First-principles data

formula & space group & case & theory & remark & result \\
\hline
NiFeSb & R3m & Co substituting for Ni, 1 in 8 & GGA-PBEsol & doubtful: the moment doesn't fit the electron count, so bands are partly filled on this k-mesh & theoretical highest occupied to lowest unoccupied eigenvalue gap 0.000 eV \\
nevskite (BiSe) & P-3m1 & S substituting for Se (site 2 of 3), 4.17% S & PBEsol+D3(BJ) & - & theoretical highest occupied to lowest unoccupied eigenvalue gap 0.000 eV \\
HgZn7S6Te2 & P3m1 & - & GGA-PBEsol & - & theoretical highest occupied to lowest unoccupied eigenvalue gap 0.042 eV \\
Li3Ti2Ni2O8 & C2/m & Cu substituting for Ni (site 1 of 2), 1 in 4 & BLYP & - & theoretical highest occupied to lowest unoccupied eigenvalue gap 0.000 eV \\
Mg$_{2}$Zn$_{3}$O$_{5}$ & Imm2 & substitutional nitrogen on the oxygen site (N$_\text{O}$) (site 3 of 3), 10% N-doped & GGA-PBE & - & theoretical highest occupied to lowest unoccupied eigenvalue gap 0.000 eV \\
GeBi$_{2}$S$_{2}$Te$_{2}$ & - & substitutional chlorine on the sulfur site (Cl$_\text{S}$) (6-fold site) in a sheet, 1 in every 8 substituted & GGA-PBEsol & - & theoretical highest occupied to lowest unoccupied eigenvalue gap 0.000 eV; theoretical max. energy gap near E$_{F}$ 0.205 eV \\
AcCl3 & P63/m & Sr substituting for Ac, 16.7% Sr & r2SCAN+D3(BJ)-ATM & - & theoretical highest occupied to lowest unoccupied eigenvalue gap 0.000 eV \\
Si$_{16}$Ge$_{15}$S & R3m & - & r2SCAN meta-GGA & - & theoretical highest occupied to lowest unoccupied eigenvalue gap 0.000 eV \\